Crystal, Space group, Functional, Remark, Result
Hg2Zn3S3Te2, R3m, GGA-PBEsol, -, elastic constant C44 16.87 GPa; Hill-averaged Poisson ratio 0.342; longitudinal sound velocity v_l (polycrystalline) 3.602 km/s; S-wave velocity of the polycrystalline material 1.764 km/s; Debye temperature from elastic wave velocities 202.0 K
MgIn2GeN4, I-42m, PET-MAD-S 1.6 (machine-learned potential), -, elastic constant C44 111.3 GPa; Hill-averaged Poisson ratio 0.286; longitudinal sound velocity v_l (polycrystalline) 6.438 km/s; S-wave velocity of the polycrystalline material 3.523 km/s; Debye temperature from elastic wave velocities 489.5 K
Hf4RhAu, P4/mmm, PET-MAD-S 1.6 (machine-learned potential), -, elastic constant C44 77.66 GPa; Hill-averaged Poisson ratio 0.334; longitudinal sound velocity v_l (polycrystalline) 3.664 km/s; S-wave velocity of the polycrystalline material 1.831 km/s; Debye temperature from elastic wave velocities 227.1 K
Sc2MgSi2, P4/mbm, MACE-MPA-0 (machine-learned potential), -, elastic constant C44 81.44 GPa; Hill-averaged Poisson ratio 0.203; longitudinal sound velocity v_l (polycrystalline) 7.777 km/s; S-wave velocity of the polycrystalline material 4.746 km/s; Debye temperature from elastic wave velocities 588.1 K
TiNbCuAl5, P4/mmm, PET-OMat-S (machine-learned potential), -, elastic constant C44 78.09 GPa; Hill-averaged Poisson ratio 0.251; longitudinal sound velocity v_l (polycrystalline) 6.818 km/s; S-wave velocity of the polycrystalline material 3.931 km/s; Debye temperature from elastic wave velocities 518.8 K
B5P3AsSb, R3m, PET-OMat-S (machine-learned potential), -, elastic constant C44 106.1 GPa; Hill-averaged Poisson ratio 0.159; empirically predicted hardness H_V 17.66 GPa; longitudinal sound velocity v_l (polycrystalline) 8.259 km/s; S-wave velocity of the polycrystalline material 5.258 km/s; Debye temperature from elastic wave velocities 722.9 K
CaScCu2Ge2, P-3m1, MACE-MPA-0 (machine-learned potential), -, elastic constant C44 35.53 GPa; Hill-averaged Poisson ratio 0.228; longitudinal sound velocity v_l (polycrystalline) 4.892 km/s; S-wave velocity of the polycrystalline material 2.905 km/s; Debye temperature from elastic wave velocities 361.4 K
MgHg3SeTe3, R3m, PET-MAD-S 1.6 (machine-learned potential), -, elastic constant C44 10.28 GPa; Hill-averaged Poisson ratio 0.368; longitudinal sound velocity v_l (polycrystalline) 2.880 km/s; S-wave velocity of the polycrystalline material 1.316 km/s; Debye temperature from elastic wave velocities 137.3 K
LaPtGe2Si, I4mm, SevenNet-l3i5 (machine-learned potential), -, elastic constant C44 23.93 GPa; Hill-averaged Poisson ratio 0.393; longitudinal sound velocity v_l (polycrystalline) 3.921 km/s; S-wave velocity of the polycrystalline material 1.649 km/s; Debye temperature from elastic wave velocities 204.8 K
ScInAl2N4, P-4m2, PET-OMat-S (machine-learned potential), -, elastic constant C44 85.15 GPa; Hill-averaged Poisson ratio 0.307; longitudinal sound velocity v_l (polycrystalline) 7.535 km/s; S-wave velocity of the polycrystalline material 3.976 km/s; Debye temperature from elastic wave velocities 565.1 K
half-Heusler TiIrAs, F-43m, GGA-PBEsol, -, elastic constant C44 81.64 GPa; Hill-averaged Poisson ratio 0.341; longitudinal sound velocity v_l (polycrystalline) 5.162 km/s; S-wave velocity of the polycrystalline material 2.535 km/s; Debye temperature from elastic wave velocities 330.3 K
In2Ga2Al3P7, R3m, PET-OMat-S (machine-learned potential), -, elastic constant C44 36.78 GPa; Hill-averaged Poisson ratio 0.260; empirically predicted hardness H_V 6.257 GPa; longitudinal sound velocity v_l (polycrystalline) 6.015 km/s; S-wave velocity of the polycrystalline material 3.425 km/s; Debye temperature from elastic wave velocities 402.1 K
RbBiSe2, R-3m, PET-OMat-S (machine-learned potential), -, elastic constant C44 19.78 GPa; Hill-averaged Poisson ratio 0.256; longitudinal sound velocity v_l (polycrystalline) 3.132 km/s; S-wave velocity of the polycrystalline material 1.793 km/s; Debye temperature from elastic wave velocities 184.9 K
CuHg2GaSe4, I-4, AM05, -, elastic constant C44 25.24 GPa; Hill-averaged Poisson ratio 0.357; longitudinal sound velocity v_l (polycrystalline) 3.442 km/s; S-wave velocity of the polycrystalline material 1.621 km/s; Debye temperature from elastic wave velocities 184.1 K
HfTiNbSn, P4mm, MACE-MPA-0 (machine-learned potential), -, elastic constant C44 61.70 GPa; Hill-averaged Poisson ratio 0.350; longitudinal sound velocity v_l (polycrystalline) 4.403 km/s; S-wave velocity of the polycrystalline material 2.114 km/s; Debye temperature from elastic wave velocities 262.3 K
Ti4N2PSe, P-6m2, MACE-MPA-0 (machine-learned potential), -, elastic constant C44 140.3 GPa; Hill-averaged Poisson ratio 0.258; longitudinal sound velocity v_l (polycrystalline) 7.983 km/s; S-wave velocity of the polycrystalline material 4.559 km/s; Debye temperature from elastic wave velocities 647.9 K
W2VSi2C5, P3m1, PET-MAD-S 1.6 (machine-learned potential), -, elastic constant C44 65.58 GPa; Hill-averaged Poisson ratio 0.323; longitudinal sound velocity v_l (polycrystalline) 6.747 km/s; S-wave velocity of the polycrystalline material 3.453 km/s; Debye temperature from elastic wave velocities 511.2 K
HfSnSSe3, P3m1, PET-OMat-S+D3(BJ) (machine-learned potential), -, elastic constant C44 13.00 GPa; Hill-averaged Poisson ratio 0.237
Sn3GeSi6, R3m, GGA-PBEsol, -, elastic constant C44 37.56 GPa; Hill-averaged Poisson ratio 0.262; empirically predicted hardness H_V 5.736 GPa; longitudinal sound velocity v_l (polycrystalline) 5.370 km/s; S-wave velocity of the polycrystalline material 3.051 km/s; Debye temperature from elastic wave velocities 348.6 K
SrHfPt, P4/nmm, SevenNet-l3i5 (machine-learned potential), -, elastic constant C44 13.80 GPa; Hill-averaged Poisson ratio 0.385; longitudinal sound velocity v_l (polycrystalline) 2.867 km/s; S-wave velocity of the polycrystalline material 1.240 km/s; Debye temperature from elastic wave velocities 139.3 K
Mg2PtPd, I4/mmm, PET-MAD-S 1.6 (machine-learned potential), doubtful: it relaxed to a cell whose proportions differ from the given one's by over 8%, elastic constant C44 67.76 GPa; Hill-averaged Poisson ratio 0.379; longitudinal sound velocity v_l (polycrystalline) 3.819 km/s; S-wave velocity of the polycrystalline material 1.686 km/s; Debye temperature from elastic wave velocities 226.8 K
TiTa2Mo, Fm-3m, BEEF-vdW, -, elastic constant C44 62.41 GPa; Hill-averaged Poisson ratio 0.357; longitudinal sound velocity v_l (polycrystalline) 4.665 km/s; S-wave velocity of the polycrystalline material 2.198 km/s; Debye temperature from elastic wave velocities 285.2 K
Ni6SiAs, P4/mmm, HISS, -, elastic constant C44 103.4 GPa; Hill-averaged Poisson ratio 0.320; longitudinal sound velocity v_l (polycrystalline) 6.356 km/s; S-wave velocity of the polycrystalline material 3.269 km/s; Debye temperature from elastic wave velocities 497.4 K
Pb2ZnSSe2, P-3m1, PET-OMat-S (machine-learned potential), -, elastic constant C44 21.38 GPa; Hill-averaged Poisson ratio 0.396; longitudinal sound velocity v_l (polycrystalline) 3.044 km/s; S-wave velocity of the polycrystalline material 1.262 km/s; Debye temperature from elastic wave velocities 145.0 K
LaOs2Al2B, P4/mmm, PET-OMat-S (machine-learned potential), -, elastic constant C44 75.36 GPa; Hill-averaged Poisson ratio 0.223; longitudinal sound velocity v_l (polycrystalline) 5.367 km/s; S-wave velocity of the polycrystalline material 3.205 km/s; Debye temperature from elastic wave velocities 411.0 K
AlB4P4Sb, I-4, PET-OMAD-S (machine-learned potential), -, elastic constant C44 104.0 GPa; Hill-averaged Poisson ratio 0.221; empirically predicted hardness H_V 13.42 GPa; longitudinal sound velocity v_l (polycrystalline) 8.193 km/s; S-wave velocity of the polycrystalline material 4.902 km/s; Debye temperature from elastic wave velocities 667.1 K
TaCr2Mn, F-43m, GGA-PBEsol, -, elastic constant C44 82.40 GPa; Hill-averaged Poisson ratio 0.314; longitudinal sound velocity v_l (polycrystalline) 6.021 km/s; S-wave velocity of the polycrystalline material 3.137 km/s; Debye temperature from elastic wave velocities 449.9 K
W2Ag2CuAl3, P4mm, PET-MAD-S 1.6 (machine-learned potential), -, elastic constant C44 40.16 GPa; Hill-averaged Poisson ratio 0.343
ZrWNb2, Fm-3m, GGA-PBEsol, -, elastic constant C44 30.96 GPa; direction-averaged Drude plasma frequency 8.059 eV; orientation-averaged ρλ product 4.497 10⁻¹⁶ Ω m²; Hill-averaged Poisson ratio 0.397; longitudinal sound velocity v_l (polycrystalline) 4.686 km/s; S-wave velocity of the polycrystalline material 1.937 km/s
Al2GeS, I-42d, PET-MAD-S 1.6 (machine-learned potential), -, elastic constant C44 44.32 GPa; Hill-averaged Poisson ratio 0.291; longitudinal sound velocity v_l (polycrystalline) 6.172 km/s; S-wave velocity of the polycrystalline material 3.351 km/s; Debye temperature from elastic wave velocities 398.4 K
CaLiAs, I4/mmm, PET-OMAD-S (machine-learned potential), -, elastic constant C44 18.53 GPa; Hill-averaged Poisson ratio 0.230; longitudinal sound velocity v_l (polycrystalline) 4.991 km/s; S-wave velocity of the polycrystalline material 2.957 km/s; Debye temperature from elastic wave velocities 353.0 K
Mn4Pt3Ni, P4/mmm, MACE-MPA-0 (machine-learned potential), -, elastic constant C44 113.9 GPa; Hill-averaged Poisson ratio 0.346; longitudinal sound velocity v_l (polycrystalline) 4.608 km/s; S-wave velocity of the polycrystalline material 2.238 km/s; Debye temperature from elastic wave velocities 307.5 K